Computed values

rev-vdW-DF2 with HSE06 band edges predicts that Ir on Ga's site in wurtzite GaN [P63mc] (with the pure elements as reservoirs) (remark: not checked against measurements) has a defect formation enthalpy with the Fermi energy at midgap of 5.32 eV and an energetically most favorable charge state, Fermi level halfway between VBM and CBM of 1 e.

HSE06 predicts that Mo on Ga's site in zinc-blende GaP [F-43m] (with the pure elements as reservoirs) (remark: a hybrid suits this metal reservoir poorly; not checked against measurements) has a defect formation enthalpy with the Fermi energy at midgap of 2.40 eV, an energetically most favorable charge state, Fermi level halfway between VBM and CBM of 0.00 e, a defect formation energy of the +1 charge state for E_F at the valence band edge of 1.51 eV, a defect formation energy of the 0 charge state for E_F at the valence band edge of 2.40 eV and a defect formation energy of the -1 charge state for E_F at the valence band edge of 3.84 eV.

rev-vdW-DF2 with HSE06 band edges gives the point defect Ga(Al) in aluminum nitride (chemical potentials referenced to the elemental phases) (remark: not checked against measurements) a defect formation enthalpy with the Fermi energy at midgap of 2.01 eV and an energetically most favorable charge state, Fermi level halfway between VBM and CBM of 0.00 e.

r2SCAN with HSE06 band edges gives the point defect Bᵢ in α-gallium oxide [R-3c, rhombohedral] (chemical potentials referenced to the elemental phases) (remark: a lower state may be missing; not checked against measurements) a defect formation enthalpy with the Fermi energy at midgap of -2.25 eV and an energetically most favorable charge state, Fermi level halfway between VBM and CBM of 3 e.

HSE06 gives Mo on Al's site in YAl3N4 [Cm] (an ordered alloy, on the 2a site with 4 N neighbours at a mean 1.95 Å, with the pure elements as reservoirs) (remark: a hybrid suits this metal reservoir poorly; not checked against measurements) a defect formation enthalpy with the Fermi energy at midgap of 2.62 eV, an energetically most favorable charge state, Fermi level halfway between VBM and CBM of 2 e, a defect formation energy of the +3 charge state for E_F at the valence band edge of -2.34 eV, a defect formation energy of the +2 charge state for E_F at the valence band edge of -1.12 eV, a defect formation energy of the +1 charge state for E_F at the valence band edge of 0.95 eV and a defect formation energy of the 0 charge state for E_F at the valence band edge of 3.88 eV.

r2SCAN+rVV10 with HSE06 band edges gives the point defect H(S) in 2H-tungsten disulfide (chemical potentials referenced to the elemental phases) (remark: not checked against measurements) a defect formation enthalpy with the Fermi energy at midgap of 3.05 eV and an energetically most favorable charge state, Fermi level halfway between VBM and CBM of 0.00 e.

r2SCAN with HSE06 band edges gives the point defect Zr(Li) in ferroelectric lithium niobate [R3c, rhombohedral] (chemical potentials referenced to the elemental phases) (remark: not checked against measurements) a defect formation enthalpy with the Fermi energy at midgap of -5.49 eV and an energetically most favorable charge state, Fermi level halfway between VBM and CBM of 3 e.

r2SCAN with HSE06 band edges predicts that the point defect Ta(Zr) in zirconia [Pca2₁, orthorhombic] (chemical potentials referenced to the elemental phases) (remark: not checked against measurements) has a defect formation enthalpy with the Fermi energy at midgap of 1.41 eV and an energetically most favorable charge state, Fermi level halfway between VBM and CBM of 1 e.

rev-vdW-DF2 with HSE06 band edges gives interstitial N in zinc-blende ZnSe [F-43m] (with the pure elements as reservoirs) (remark: a lower state may be missing; not checked against measurements) a defect formation enthalpy with the Fermi energy at midgap of 3.64 eV and an energetically most favorable charge state, Fermi level halfway between VBM and CBM of 0.00 e.

HSE06 gives the point defect Sn(Ga) in gallium arsenide (chemical potentials referenced to the elemental phases) (remark: not checked against measurements) a defect formation enthalpy with the Fermi energy at midgap of 1.01 eV, an energetically most favorable charge state, Fermi level halfway between VBM and CBM of 1 e and a defect formation energy of the +1 charge state for E_F at the valence band edge of 0.33 eV.

rev-vdW-DF2 with HSE06 band edges predicts that the point defect Zr(Si) in silicon (chemical potentials referenced to the elemental phases) (remark: not checked against measurements) has a defect formation enthalpy with the Fermi energy at midgap of 1.95 eV and an energetically most favorable charge state, Fermi level halfway between VBM and CBM of 0.00 e.

r2SCAN+rVV10 with HSE06 band edges predicts that Al on Ge's site in α-GeTe [R3m] (with the pure elements as reservoirs) (remark: not checked against measurements) has a defect formation enthalpy with the Fermi energy at midgap of -0.16 eV and an energetically most favorable charge state, Fermi level halfway between VBM and CBM of 0.00 e.